DFT results

Si₂GeO₆ (C2, monoclinic) by rigid-ion Morse (force field) => cell volume per atom 13.7 A^3/atom
Cs₂CaH₂Cl₂ (P4/mmm, tetragonal) by PBE+D3(BJ) => softest optical mode frequency at q = 0 (negative if unstable) 35.37 cm-1, average ε∞ 2.681, direction-averaged n(0) 1.637, double refraction (ne − no) -0.101
Cs₃Cl₂Br (Immm, orthorhombic), -3.6% uniaxial strain parallel to [100] by DFT-PBEsol => softest optical mode frequency at q = 0 (negative if unstable) 40.09 cm-1, average ε∞ 2.574, direction-averaged n(0) 1.604
LaNi₃B₂ (P6/mmm, hexagonal) by DFT-PBEsol (remark: without LO-TO splitting) => top zone-centre optical mode 523 cm-1
MgBi2TiO6 (R-3), -3% biaxial strain in the (0001) plane by vdW-DF => cell volume per atom 12.5 A^3/atom
FeNiB (Ima2, orthorhombic), at 8 GPa by DFT-PBEsol => magnetization M 0.66 μB per atom
Ga₂AlAs₃ (P3m1, trigonal) by DFT (LDA) => softest optical mode frequency at q = 0 (negative if unstable) 55.46 cm-1
YScAlN₃ (P2/c, monoclinic), at 15 GPa by hybrid DFT (HSE06) => theoretical band gap Eg 1.19 eV
CdZnC4N4S4 (I-4) by DFT-PBE => theoretical band gap Eg 3.75 eV
Mg₄PbSiO₈ (F4̄3m, cubic) by PBE0 => theoretical direct gap Eg,dir 4.138 eV
NiPdOSe (Cm, monoclinic) by DFT-PBEsol => theoretical band gap Eg 0.00 eV
Pb₂Sn₂SeSTe₂ (Pm, monoclinic), -0.5% (001) biaxial strain by LAK => theoretical direct gap Eg,dir 0.584 eV
RbCl (Pm-3m), +3.6% uniaxial strain along [110] by DFT-PBEsol => softest optical mode frequency at q = 0 (negative if unstable) 76.69 cm-1, average ε∞ 2.725 [measured: unstrained RbCl (Fm-3m): electronic permittivity 2.19]
PtPdMn2 (P4mm) by DFT-PBE (remark: not the ground state) => magnetization M 1.56 μB per atom
BaSrPt₁₀ (P6/mmm, hexagonal), -2% (0001) biaxial strain by DFT-PBE => density of states N(E) averaged over approximately EF ± 0.4 eV 0.717 states/eV per atom, strain-induced change in total energy 12.04 meV/atom, direction-averaged in-plane stress σip (positive for tension) -5.183 GPa
Cd4ZnSe4Te (R3m), -2% uniaxial strain along [0001] by MACE-MPA-0+D3(BJ) (machine-learned potential) => strain-induced change in total energy 1.994 meV/atom, uniaxial normal stress (compression negative) -1.086 GPa
vanadium nitride (P6₃/mmc, hexagonal) by GFN1-xTB (tight binding) (remark: without LO-TO splitting) => top zone-centre optical mode 384 cm-1
rutile zinc fluoride, -0.8% uniaxial strain parallel to [100] by DFT-PBEsol (remark: without LO-TO splitting) => top zone-centre optical mode 508 cm-1 [measured: unstrained ZnF2 (rutile, P42/mnm): highest zone-centre phonon 522 cm⁻¹ (single crystal, B2g mode)]
Ba₂LaTaO₆ (R3̄, rhombohedral) by PW91 => cell volume per atom 16.4 A^3/atom
SiGe (P6̄m2, hexagonal), at 1.5 GPa by DFT-PBE => cell volume per atom 21.7 A^3/atom
AgGa3 (Cmmm) by DFT (r2SCAN) => density of states N(E) averaged over approximately EF ± 0.2 eV 0.338 states/eV per atom, avg. Fermi velocity vF 11.89 10⁵ m/s
TaSnSe4 (P-3m1), -3% biaxial strain in the (0001) plane by PBE+D3(BJ) => lattice strain perpendicular to the (0001) planes 1.665 %
Ge₃SiO₈ (P2/m, monoclinic) by DFT-PBEsol => cell volume per atom 9.1 A^3/atom
Pb₅Zr₃Sn₂O₁₅ (R3m, rhombohedral) by DFT-PBEsol => CBM effective mass 0.63 mₑ